Calculated properties

Compound & System & Method & Remark & Result \\
\hline
hydroxylated monoclinic ZrO2(-111), with 4.5 bridging OH per nm² & reaction OH* + EtSH → SEt* + H2O (surface group's replacement), 1.33 nm² cell & rev-vdW-DF2//r2SCAN+rVV10 & not checked against measurements & adsorption energy before reaction (negative if bound) -0.81 eV \\
hydroxylated α-Al$_2$O$_3$(0001) slab carrying 15.3 bridging OH groups per square nanometer of surface & O atom (bonded to C; accepting 2 H bonds from O) of intact adsorbed CF3COOH, surface coverage 0.73 nm⁻² & r2SCAN ΔSCF on r2SCAN+rVV10 geometries & not checked against measurements; partly dissociated, with a bond stretched by over 18% & core-level O 1s binding-energy shift (relative to O bonded to C in gaseous CF3COOH) -2.77 eV; initial-state part of the O 1s shift (relative to O bonded to C in gaseous CF3COOH) -1.51 eV; final-state (screening) part of the O 1s shift (relative to O bonded to C in gaseous CF3COOH) -1.26 eV \\
InP & W incorporated on the In sublattice, Δμ$_i$ = 0 for all elements, relative to the elemental phases & hybrid DFT (HSE06) & a hybrid suits this metal reservoir poorly; not checked against measurements & formation energy with Fermi level in mid gap 2.40 eV; most stable charge with Fermi level in mid gap 1 e; formation energy with Fermi level at valence band top (charge +1) 1.70 eV; formation energy with Fermi level at valence band top (charge 0) 2.85 eV \\
the gas-phase reaction InMe2(dmp) + HF → InMe2F + NMe2Pr & dmp: 3-dimethylaminopropyl & transition-state theory on ωB97M-V//PBE0-D3(BJ) & not checked against measurements; the barrier from the reactants' complex may be much higher & log10 of the rate per molecule in s⁻¹ under 100 Pa of the co-reactant (200 °C) 0.0; log10 of the rate per molecule in s⁻¹ under 100 Pa of the co-reactant (300 °C) 0.5; log10 of the rate per molecule in s⁻¹ under 100 Pa of the co-reactant (400 °C) 0.8 \\
single NO molecule on a free-standing nanoporous h-BN monolayer (one N and its three nearest neighbours removed, 6 pore-edge atoms substituted by O) & - & rev-vdW-DF2 on r2SCAN+rVV10 geometries & r2SCAN+rVV10 missed its lab check on the few such cases measured & adsorption energy (in its physisorption well on the way in, negative if bound) -0.174 eV; adsorption energy (in its physisorption well on the way out, negative if bound) -0.087 eV \\
a-In-Ga-O (cation ratio In:Ga = 1:1) & O atom (neighbours Ga at 1.81 Å (which has 4 O), In at 2.12 Å (5 O), In at 2.12 Å (6 O)), quench 2, defect-free, rearranged to lower energy, 1 eV broadening, energies calibrated to expt. ZnO peak & LAK with a full core hole on r2SCAN geometries & such values missed their lab check; a learned potential made the glass & onset of the O K-edge absorption (where the cross-section reaches 0.25 Mb) 531.97 eV; centroid of the O K-edge absorption (over 528 to 548 eV) 538.72 eV; peak energy of the O K-edge absorption (1st of 4 peaks) 533.8 eV; peak energy of the O K-edge absorption (2nd of 4 peaks) 537.1 eV; peak energy of the O K-edge absorption (3rd of 4 peaks) 543.3 eV; peak energy of the O K-edge absorption (4th of 4 peaks) 547.3 eV \\
gaseous BEt2 & name: diethylboron & ωB97M-V//ωB97X-D3(BJ) & - & B 2p share of the extra electron's orbital in the relaxed anion 47 %; B 2s share of the extra electron's orbital in the relaxed anion 19 %; H 1s share of the extra electron's orbital in the relaxed anion 13 %; C 2s share of the extra electron's orbital in the relaxed anion 4 %; share of the extra electron's orbital in the relaxed anion that lies outside the free atoms' occupied shells 15 %; root-mean-square radius of the extra electron's orbital in the relaxed anion 2.2 Å \\
the reaction Al(C2H5)F* → AlF* + C2H5* on Al/Rh-terminated RhAl(110) & - & rev-vdW-DF2 & this method puts whole depositions too far uphill & reaction energy (each species adsorbed separately) 0.19 eV \\
the reaction RuCp2(g) + 1/3 Si3H8(g) → RuSi(s) + 2 CpH(g) + 1/3 H2(g) & - & ωB97M-V with measured sublimation enthalpies and rev-vdW-DF2's formation energy of the solid & this method missed its lab check & reaction enthalpy at 298 K -1.34 eV \\
an isolated pair of neutral Na and Hf atoms & lowest electronic state found, head-on collision, by centre-of-mass energy & scalar-relativistic r2SCAN & not checked against measurements; lacks spin-orbit coupling, which matters here & distance of closest approach (at 1 eV) 2.230 Å; distance of closest approach (at 3 eV) 1.918 Å; distance of closest approach (at 10 eV) 1.568 Å; distance of closest approach (at 30 eV) 1.283 Å; distance of closest approach (at 100 eV) 0.979 Å \\
a Si vacancy near the interface of SiO2 on Si(001) (model 3) & 2.0 Å into the Si from interface 2, at a site bonded to 4 Si & hybrid DFT (HSE06) & one site in one model; this method missed its lab check & isotropic Si-29 hyperfine coupling of the atom with the most spin (charge state +1) -246.9 MHz \\
amorphous SiO$_2$ surface bearing 4.1 OH groups per nm² & reaction O-H* + Ti(NMe2)4 → O-Ti(NMe2)3* + HNMe2 (Ti(NMe2)4 = tetrakis(dimethylamido)titanium) at a full inhibitor layer of bis(dimethylamino)dimethylsilane (bound by SiMe2(NMe2)2 + H* → SiC4H12N* + C2H7N; 2.1 per nm²), 1.45 nm² supercell & ωB97M-V//r2SCAN+rVV10 & not checked against measurements; one patch of a glass that a learned potential made; the slab has a lower form & reaction energy (from the separated reactants to the adsorbed products) -0.98 eV; reaction energy (from the separated reactants to the separated products) -0.83 eV \\